{"compound": "Ti4FePd3", "space_group": "P4/mmm", "system": "(110) surface, 10.0 Å film", "method": "HSE06", "remark": "doubtful: it includes the strain energy of another functional's geometry", "specific surface energy [J/m2]": 1.9}
{"compound": "LaNi2Ga", "space_group": "P63/mmc", "system": "(10-10) surface, 7.2 Å film", "method": "PBEsol", "specific surface energy [J/m2]": 1.7}
{"compound": "Ba2MgS2I2", "space_group": "I4/mmm, no. 139", "system": "(100) surface, film thickness 9.9 Å", "method": "HSE06", "specific surface energy [J/m2]": 0.4}
{"compound": "H-phase Ti2AlN", "system": "(10-10) surface, film thickness 12.8 Å", "method": "MACE-MPA-0 (machine-learned potential)", "specific surface energy [J/m2]": 2.5}
{"compound": "Ba4Bi2O", "space_group": "I4mm, no. 107", "system": "(100) surface, film thickness 7.8 Å", "method": "r2SCAN", "specific surface energy [J/m2]": 0.6}
{"compound": "Cu2AsCl", "space_group": "P3m1", "system": "(11-20) surface, 10.0 Å film", "method": "BLYP", "remark": "doubtful: it includes the strain energy of another functional's geometry", "specific surface energy [J/m2]": -0.2}
{"compound": "MgScGa", "space_group": "Pnma", "system": "(010) surface, 8.7 Å film", "method": "PBEsol", "specific surface energy [J/m2]": 1.3}
{"compound": "Co3Pt2Ni4", "space_group": "C2/m, no. 12", "system": "(110) surface, film thickness 9.7 Å", "method": "HISS", "remark": "doubtful: it includes the strain energy of another functional's geometry", "specific surface energy [J/m2]": 1.6}
{"compound": "MgLa2Y", "space_group": "P4mm", "system": "(110) surface, 7.8 Å film", "method": "r2SCAN+D3(BJ)", "specific surface energy [J/m2]": 1.0}
{"compound": "FeBi2SnO6", "space_group": "P2_1/c, no. 14", "system": "(010) surface, film thickness 6.0 Å", "method": "PBEsol+U", "remark": "doubtful: it includes the strain energy of another functional's geometry", "specific surface energy [J/m2]": 0.9}
{"compound": "Ba2SrAg", "space_group": "R3m, no. 160", "system": "(11-20) surface, film thickness 6.8 Å", "method": "r2SCAN+D3(BJ)-ATM", "specific surface energy [J/m2]": 0.5}
{"compound": "ScAg8", "space_group": "I4/mmm", "system": "(110) surface, 12.2 Å film", "method": "PET-OMat-S (machine-learned potential)", "specific surface energy [J/m2]": 0.7}
{"compound": "Ti2Co2Cu", "space_group": "P4/mbm, no. 127", "system": "(100) surface, film thickness 13.3 Å", "method": "HSE06", "remark": "doubtful: it includes the strain energy of another functional's geometry", "specific surface energy [J/m2]": 2.3}
{"compound": "Hf2Ni3CuAl2", "space_group": "P3m1, no. 156", "system": "(11-20) surface, film thickness 4.1 Å", "method": "r2SCAN", "specific surface energy [J/m2]": 2.2}
{"compound": "Hf2Ni4ZnAl", "space_group": "P-3m1, no. 164", "system": "(10-10) surface, film thickness 7.0 Å", "method": "PET-OMat-S (machine-learned potential)", "specific surface energy [J/m2]": 2.3}
{"compound": "VPt3", "space_group": "P6_3/mmc, no. 194", "system": "(0001) surface, film thickness 6.7 Å", "method": "HSE06", "remark": "doubtful: it includes the strain energy of another functional's geometry", "specific surface energy [J/m2]": 1.6}
{"compound": "NaRhS2", "space_group": "P-3m1, no. 164", "system": "(11-20) surface, film thickness 7.2 Å", "method": "PBEsol", "specific surface energy [J/m2]": 1.1}
{"compound": "Zr2Ni2GaSb", "space_group": "I-42d, no. 122", "system": "(110) surface, film thickness 6.3 Å", "method": "MACE-MPA-0 (machine-learned potential)", "specific surface energy [J/m2]": 1.5}
{"compound": "La3GeN", "space_group": "P4/mbm", "system": "(100) surface, 3.5 Å film", "method": "HSE06", "remark": "doubtful: it includes the strain energy of another functional's geometry", "specific surface energy [J/m2]": 0.9}
{"compound": "Zr2B", "space_group": "R3m, no. 160", "system": "(11-20) surface, film thickness 9.5 Å", "method": "r2SCAN", "remark": "doubtful: the cells may differ in a second way, such as a distortion that only some of them made, so their differences needn't come from the stated change", "specific surface energy [J/m2]": 2.1}
{"compound": "PtPdSi2", "space_group": "P2_1/m, no. 11", "system": "(010) surface, film thickness 7.1 Å", "method": "PBEsol", "specific surface energy [J/m2]": 1.7}
{"compound": "Zr2PdAl", "space_group": "P4/mmm, no. 123", "system": "(110) surface, film thickness 4.2 Å", "method": "MACE-MPA-0 (machine-learned potential)", "specific surface energy [J/m2]": 1.5}
{"compound": "BaCuAlSi2", "space_group": "I-4m2, no. 119", "system": "(100) surface, film thickness 4.3 Å", "method": "PET-MAD-S 1.6 (machine-learned potential)", "specific surface energy [J/m2]": 0.8}
{"compound": "Pd2Cu7", "space_group": "P-31m", "system": "(11-20) surface, 4.5 Å film", "method": "MEAM (force field)", "specific surface energy [J/m2]": 1.4}
{"compound": "CuGaOS", "space_group": "P2_1/c, no. 14", "system": "(001) surface, film thickness 8.8 Å", "method": "PET-OMat-S (machine-learned potential)", "specific surface energy [J/m2]": 0.6}
{"compound": "Ti3Co2Cu", "space_group": "P4/mmm, no. 123", "system": "(110) surface, film thickness 8.3 Å", "method": "EAM (force field)", "specific surface energy [J/m2]": 1.7}
{"compound": "Ru5Pt", "space_group": "P-6m2, no. 187", "system": "(11-20) surface, film thickness 4.1 Å", "method": "HSE06", "remark": "doubtful: it includes the strain energy of another functional's geometry", "specific surface energy [J/m2]": 3.1}
{"compound": "BaSrMgPd", "space_group": "R3m, no. 160", "system": "(11-20) surface, film thickness 11.4 Å", "method": "HSE06", "remark": "doubtful: it includes the strain energy of another functional's geometry", "specific surface energy [J/m2]": 0.4}
{"compound": "Mg4MnSTe4", "space_group": "I-4, no. 82", "system": "(100) surface, film thickness 14.7 Å", "method": "PBEsol", "specific surface energy [J/m2]": 0.6}
{"compound": "Ti4Co5Ag", "space_group": "P4/mmm, no. 123", "system": "(110) surface, film thickness 8.4 Å", "method": "HSE06", "remark": "doubtful: it includes the strain energy of another functional's geometry", "specific surface energy [J/m2]": 1.9}
{"compound": "PtPd2Ge4", "space_group": "R-3m, no. 166", "system": "(11-20) surface, film thickness 3.9 Å", "method": "SevenNet-l3i5 (machine-learned potential)", "specific surface energy [J/m2]": 0.6}
{"compound": "BaAg2VS4", "space_group": "I222, no. 23", "system": "(010) surface, film thickness 7.0 Å", "method": "PET-OMat-S (machine-learned potential)", "specific surface energy [J/m2]": 0.2}